Compound & Space group & System & Method & Calculated band gap [eV] \\
\hline
ordered PtS$_{0.5}$Te$_{1.5}$ & C2/m & nanosheet, thickness 1 layer & LDA & 0.41 \\
BAs & - & (110) surface slab, approximately 12 Å thick, with N on the outermost As sites & HSE06 & 0.59 \\